Calculated properties

r²SCAN predicts that Sc₈Co₂In (C2/m) has a modulus of the indium nuclear quadrupole coupling e²Qq/h of 68.2 MHz and a maximum indium nuclear quadrupole resonance (NQR) frequency of 11.3 MHz. r²SCAN+rVV10 gives YHgTc₂O₈ (P3̄m1) a plasma energy of 1.21 eV, a root-mean-square Fermi velocity of 1.70 ×10⁵ m/s, a product of resistivity and mean free path of 60.1 ×10⁻¹⁶ Ω m², a minimum unscreened plasma frequency of 0.74 eV, a largest intraband plasma frequency of 1.39 eV and a ρλ product along the best axis of 47.0 ×10⁻¹⁶ Ω m². r²SCAN predicts that Mg₂TlIn (R3̄m) has a distance between the nearest magnesium and indium atoms of 3.07 Å and a distance between the nearest magnesium and thallium atoms of 3.07 Å. r²SCAN gives PmCu₃S₃ (R3̄) an effective mass of electrons in the (001) plane of 0.78 mₑ and an electron effective mass along the c axis of 0.62 mₑ.